| Compound | Space group | Theory | ε_2^inter(3 eV) | ε_2^inter(5 eV) |
|---|---|---|---|---|
| cubic TiNi₄Zn intermetallic | F4̄3m | r2SCAN meta-GGA | 12 | 7.9 |